According to DFT-r2SCAN, a neutral tantalum vacancy (site 1 of 3) in Ta$_{3}$Mo [Pmma, #51] (calculated in a cell of 32 atoms) has a DOS within ~0.4 eV of E$_{F}$ of 1.007 states/eV per atom.
At the SevenNet-0 (machine-learned potential) level, Ba8ZnHg3As2P6 [P1] (remark: doubtful: it relaxed to a cell whose proportions differ from the given one's by over 8%) shows a compression modulus of 33 GPa.
According to rSCAN, PbTe$_{2}$ [I4/mcm, #140] has a DOS within ~0.4 eV of E$_{F}$ of 0.118 states/eV per atom.
According to HSE03, a (10$\bar{1}$0)-oriented surface of Ti$_{4}$Ru [R$\bar{3}$m, #166] (5.1 Å slab) has a DOS within ~0.2 eV of E$_{F}$ of 0.923 states/eV per atom.
According to DFT-PBEsol, As substituting for Al in γ-TiAl [P4/mmm] (6.25% As) has a DOS within ~0.4 eV of E$_{F}$ of 0.839 states/eV per atom.
According to DFT-r2SCAN, the (11-20) surface of ZnO [R3m] (4.8 Å film) has a specific surface energy of 1.19 J/m².
According to PET-MAD-S 1.6 (machine-learned potential), a neutral Si-on-Sn antisite (site 1 of 2) in Si5GeSn4 [I-4m2] (30-atom cell, from the pure elements) has an energy of formation of -0.16 eV.
At the PBEsol+SOC level, the (101) surface of FeCo3Ga2 [P4/mmm] (5.4 Å film) shows a DOS within ~0.2 eV of E$_{F}$ of 0.849 states/eV per atom, a maximum site-projected spin moment of 2.727 μB and a magnitude of the largest atomic orbital magnetic moment of 0.115 μB.
At the DFT-PBEsol level, Ta substituting for Ca (16-fold site) in Ca3Pt2Ga9 [C2/m] (1 in 6) shows a DOS within ~0.4 eV of E$_{F}$ of 0.309 states/eV per atom.
At the DFT-PBEsol level, Ir substituting for Ru in half-Heusler VRuSb [F-43m] (1 in 8) (remark: doubtful: the moment doesn't fit the electron count, so bands are partly filled on this k-mesh) shows a cell spin magnetic moment of 0.778 μB and a maximum site-projected spin moment of 0.133 μB.
According to DFT-PBEsol, the (110) surface of SiN2 [Pa-3] (6.3 Å film) has an electron affinity χ of 5.11 eV.
According to DFT-HSE06, neutral hydrogen in an interstitial position in WMo$_{3}$ [Pm$\bar{3}$n, #223] (32-atom simulation cell, W-rich chemical potentials) (remark: doubtful: it includes the strain energy of another functional's geometry) has an energy of formation of 0.20 eV.
At the DFT-HSE06 level, Ga$_{2}$Al [P4/mmm, #123] shows a theoretical band gap of 0.00 eV.
At the PET-OMat-S (machine-learned potential) level, MnAl$_{3}$ [P4$_{2}$/mnm, #136] (remark: without LO-TO splitting) shows a highest optical phonon frequency at Γ of 426 1/cm.
At the PET-OMat-S (machine-learned potential) level, a (110)-oriented surface of YScPt$_{2}$ [Fm$\bar{3}$m, #225] (9.5 Å slab) shows a specific surface energy of 0.90 J/m².
According to EAM (force field), Pt$_{2}$AuCu$_{2}$Pd$_{3}$ [C2/m, #12] has a compression modulus of 204 GPa.
According to DFT-r2SCAN, CaAsSe3 [P1] has a formation energy of -0.90 eV/atom.
At the rVV10 level, nitrogen on the sulfur site in Y$_{2}$TeS [P6$_{3}$/mmc, #194] (substituted fraction x = 1/8) shows a DOS within ~0.4 eV of E$_{F}$ of 0.323 states/eV per atom.
According to DFT-r2SCAN, the (11-20) surface of CoNiCu4 [P3m1] (5.0 Å film) (remark: doubtful: it includes the strain energy of another functional's geometry) has a specific surface energy of 2.02 J/m².
At the vdW-DF3-opt1 level, Co2CuSn4 [R-3m] shows a DOS within ~0.2 eV of E$_{F}$ of 0.551 states/eV per atom.
At the HISS level, a (010)-oriented surface of Cd$_{2}$Hg$_{2}$STe$_{3}$ [Cm, #8] (4.5 Å slab) (remark: doubtful: it includes the strain energy of another functional's geometry) shows a specific surface energy of 0.16 J/m².
At the DFT-HSE06 level, a (110)-oriented surface of Ti$_{5}$In$_{4}$Ga [P4/mmm, #123] (4.1 Å slab) (remark: doubtful: it includes the strain energy of another functional's geometry) shows a specific surface energy of 1.49 J/m².
At the DFT-r2SCAN level, Rb$_{2}$VMnF$_{6}$ [Fm$\bar{3}$m, #225] shows a maximum site-projected spin moment of 4.593 μB.
According to DFT (LDA), a (100)-oriented surface of BaAl$_{2}$Te$_{4}$ [P4/nbm, #125] (12.7 Å slab) has an electron affinity χ of 3.86 eV.
At the DFT-PBEsol level, gallium on the silicon site in high-temperature barium metasilicate (substituted fraction x = 1/8) shows a cell spin magnetic moment of 1 μB and a maximum site-projected spin moment of 0.264 μB.
At the SevenNet-l3i5+D3(BJ) (machine-learned potential) level, a neutral Te vacancy (site 6 of 6) in Cd7STe6 [R3m] (42-atom cell, from the pure elements) shows an energy of formation of 2.25 eV.
According to DFT-HSE06, neutral gallium on the hafnium site in MgHf$_{2}$Ga$_{9}$ [P4/mmm, #123] (24-atom supercell, elemental reference states) (remark: doubtful: it includes the strain energy of another functional's geometry) has an energy of formation of 1.98 eV.
At the MACE-MPA-0 (machine-learned potential) level, TaPbSeS [C2/m] shows a compression modulus of 61 GPa.
According to DFT-r2SCAN, a neutral barium vacancy (4-fold site) in Ba$_{5}$BiAs$_{2}$ [I4/mcm, #140] (calculated in a cell of 32 atoms) has a DOS within ~0.4 eV of E$_{F}$ of 0.354 states/eV per atom.
At the DFT-r2SCAN level, a neutral zinc vacancy in BaCaZnIn [F$\bar{4}$3m, #216] (calculated in a cell of 32 atoms) shows an average nearest-neighbor outward relaxation at the defect site of 0.036 angstrom and a largest host-atom relaxation distance of 0.087 angstrom.
At the DFT-PBEsol level, neutral carbon in an interstitial position in Hf$_{3}$PtCu$_{2}$Zn$_{3}$ [P31m, #157] (27-atom supercell, elemental reference states) shows an energy of formation of 0.17 eV.
At the DFT-PBEsol level, a (10$\bar{1}$0)-oriented surface of Fe$_{3}$Al$_{2}$Si [P6$_{3}$/mmc, #194] (12.4 Å slab) shows a net spin moment of 0.75 μB/atom.